{"compound": "ordered Sn0.2Ge0.2Si0.6", "space_group": "#160", "system": "+2% biaxial strain in the (0001) plane", "method": "MACE-MPA-0 (machine-learned potential)", "mean atomic volume [Å3/atom]": 24.4}
{"compound": "WMo4", "space_group": "I4/m", "method": "LDA", "mean atomic volume [Å3/atom]": 15.1}
{"compound": "Hf2Ni3Si4", "space_group": "#64", "system": "+3% biaxial strain in the (001) plane, other dimensions held", "method": "MACE-MPA-0 (machine-learned potential)", "strain energy per atom [meV atom⁻¹]": 26.94, "average in-plane stress (tensile positive) [GPa]": 9.812}
{"compound": "KBiRu2O6", "space_group": "P4/mmm", "method": "PBE", "formation energy per atom [eV atom⁻¹]": -1.06}
{"compound": "goethite (HFeO2)", "space_group": "Pnma", "system": "+1.5% uniaxial strain along [100]", "method": "PBE", "electron effective mass m* [m_e]": 2.52}
{"compound": "PbGe", "space_group": "#216", "method": "SevenNet-l3i5 (machine-learned potential)", "G_Hill [GPa]": 3.36, "VRH-averaged elastic modulus E [GPa]": 9.76, "C11 [GPa]": 39.19, "C12 [GPa]": 29.58, "C44 [GPa]": 2.64, "ν_VRH": 0.450}
{"compound": "Sr2HfNbO6", "space_group": "#123", "method": "PBEsol", "mean atomic volume [Å3/atom]": 13.4}
{"compound": "TiPtSe4", "space_group": "P-3m1", "method": "PBE", "remark": "doubtful: it includes the strain energy of another functional's geometry", "formation energy per atom [eV atom⁻¹]": -0.71}
{"compound": "Mo2S3Se", "space_group": "P3m1", "system": "-1% uniaxial strain along [0001]", "method": "GLLB-SC", "hole conductivity effective mass (directional harmonic mean) [m_e]": 0.723}
{"compound": "Sn2AlBiO6", "space_group": "#225", "system": "at 6 GPa", "method": "SCAN", "mean atomic volume [Å3/atom]": 12.1}
{"compound": "WSO6", "space_group": "#123", "method": "PBE", "DOS near EF (about ±0.2 eV) [states/eV per atom]": 0.517}
{"compound": "PbAl2ZrO6", "space_group": "#164", "method": "PBE", "crystallographic density Dx [g/cm3]": 5.941, "average nearest-neighbor distance [Å]": 1.945, "unit-cell edge length a [Å]": 3.492, "unit-cell parameter c [Å]": 11.87, "average distance from the Zr site to its 8 nearest neighbors [Å]": 2.206}
{"compound": "Mo2CoNi", "space_group": "#47", "method": "PBE", "formation energy per atom [eV atom⁻¹]": 0.02}
{"compound": "BaPtAl", "space_group": "P-6m2", "method": "PBEsol", "formation energy per atom [eV atom⁻¹]": -0.67}
{"compound": "cesium tin(IV) iodide double perovskite", "method": "PBEsol", "remark": "doubtful", "G_Hill [GPa]": 3.53, "VRH-averaged elastic modulus E [GPa]": 9.60, "C11 [GPa]": 12.71, "C12 [GPa]": 10.82, "C44 [GPa]": 7.80, "ν_VRH": 0.360}
{"compound": "LiAgH2", "space_group": "R-3m", "method": "PBE+D3", "hole conductivity effective mass (directional harmonic mean) [m_e]": 0.170, "G_Hill [GPa]": 17.21, "VRH-averaged elastic modulus E [GPa]": 44.49, "C11 [GPa]": 64.51, "C12 [GPa]": 19.20}
{"compound": "SrCa2F6", "space_group": "#164", "system": "-3.6% biaxial strain in the (0001) plane, other dimensions held", "method": "r2SCAN", "relative permittivity εr (electronic contribution, averaged over directions)": 2.244}
{"compound": "ordered Cd0.5Zn0.5O", "space_group": "#156", "system": "+0.75% uniaxial strain along [0001]", "method": "PBEsol", "calculated E_gap [eV]": 0.00}
{"compound": "WRu2", "space_group": "#164", "method": "LDA", "remark": "without LO-TO splitting", "maximum zone-center phonon frequency (no LO-TO splitting) [cm^-1]": 217}
{"compound": "CdHgTe2", "space_group": "R3m", "system": "+4.5% uniaxial strain along [0001]", "method": "PBE", "mean atomic volume [Å3/atom]": 37.8}
{"compound": "LuAlTa2Se8", "space_group": "#8", "method": "PET-MAD-S 1.6 (machine-learned potential)", "lowest zone-center optical phonon frequency (negative if imaginary) [cm^-1]": 40.03}
{"compound": "fcc Ir", "space_group": "Fm-3m", "method": "WC+SOC", "DOS near EF (about ±0.2 eV) [states/eV per atom]": 0.905, "mean Fermi speed [10⁵ m/s]": 7.469}
{"compound": "face-centered cubic tungsten", "method": "PBEsol", "DOS near EF (about ±0.2 eV) [states/eV per atom]": 1.290, "mean Fermi speed [10⁵ m/s]": 4.741}
{"compound": "Al3GaSb2As2", "space_group": "#35", "system": "+1.2% biaxial strain in the (001) plane", "method": "LDA", "mean atomic volume [Å3/atom]": 25.5}